DFT results

the gas-phase reaction BMe2Br → BMe2 + Br was studied in a collision-limit estimate on ωB97M-V//PBE0-D3(BJ) (remark: not checked against measurements), where its log10 of an upper bound on the high-pressure rate constant in s⁻¹ (200 °C) equals -31.7, its log10 of an upper bound on the high-pressure rate constant in s⁻¹ (300 °C) equals -23.2 and its log10 of an upper bound on the high-pressure rate constant in s⁻¹ (400 °C) equals -17.3.